Calculated properties

cubic Sc2O3 (Ia-3), interstitial Ta | DD-RSH-CAM (remark: a lower state may be missing; an unsure finite-size correction; this method missed its lab check on levels) | zero phonon line (electron capture at charge +5) 3.71 eV | relaxation energy (electron capture at charge +5) 1.22 eV | mean phonon energy (electron capture at charge +5) 69 meV | lower bound on the Huang Rhys factor (electron capture at charge +5) 17.8 | classical barrier to nonradiative capture (electron capture at charge +5) 1.28 eV | emission peak if radiative (electron capture at charge +5) 2.49 eV
ordered Hf0.5Zr0.5O2 (Cmmm), interstitial Mn (Mn_i) | r²SCAN with HSE06 band edges (remark: a lower state may be missing) | zero phonon line (hole capture at charge +2) 2.84 eV | relaxation energy (hole capture at charge +2) 1.16 eV | mean phonon energy (hole capture at charge +2) 66 meV | lower bound on the Huang Rhys factor (hole capture at charge +2) 17.4 | classical barrier to nonradiative capture (hole capture at charge +2) 0.61 eV | emission width at 300 K (hole capture at charge +2) 0.70 eV
InAl3P4 (P-43m), Nb on In's site, an ordered alloy | DD-RSH-CAM | zero phonon line (electron capture at charge +1) 1.59 eV | relaxation energy (electron capture at charge +1) 0.17 eV | mean phonon energy (electron capture at charge +1) 45 meV | lower bound on the Huang Rhys factor (electron capture at charge +1) 3.7 | classical barrier to nonradiative capture (electron capture at charge +1) 3.04 eV | emission peak if radiative (electron capture at charge +1) 1.42 eV
luzonite-type Ga0.75Al0.25As, vanadium replacing Al, ordered alloy | r²SCAN with HSE06 band edges (remark: this method missed its lab check on levels) | zero phonon line (hole capture at charge -1) 1.48 eV | relaxation energy (hole capture at charge -1) 0.15 eV | mean phonon energy (hole capture at charge -1) 21 meV | lower bound on the Huang Rhys factor (hole capture at charge -1) 7.1 | classical barrier to nonradiative capture (hole capture at charge -1) 2.98 eV | emission width at 300 K (hole capture at charge -1) 0.21 eV
indium antimonide (InSb), Ru replacing In (RuIn) | DFT-HSE06 (remark: an unsure finite-size correction; this method missed its lab check on levels) | zero phonon line (hole capture at charge 0) 0.20 eV
normal spinel magnesium aluminate, Bi replacing Mg (BiMg) | DD-RSH-CAM | zero phonon line (electron capture at charge +2) 6.17 eV | relaxation energy (electron capture at charge +2) 1.18 eV | mean phonon energy (electron capture at charge +2) 93 meV | lower bound on the Huang Rhys factor (electron capture at charge +2) 12.6 | classical barrier to nonradiative capture (electron capture at charge +2) 5.31 eV | emission peak if radiative (electron capture at charge +2) 5.00 eV
ordered In0.75Al0.25As (P-43m), Nb replacing Al (NbAl), ordered alloy | DFT-HSE06 | zero phonon line (electron capture at charge +1) 0.53 eV | relaxation energy (electron capture at charge +1) 0.12 eV | mean phonon energy (electron capture at charge +1) 25 meV | lower bound on the Huang Rhys factor (electron capture at charge +1) 4.7 | classical barrier to nonradiative capture (electron capture at charge +1) 0.37 eV | emission peak if radiative (electron capture at charge +1) 0.42 eV
CuAu-ordered Ga0.5Al0.5As (P-4m2), K replacing Ga (KGa), ordered alloy | r²SCAN with HSE06 band edges | zero phonon line (hole capture at charge -2) 1.03 eV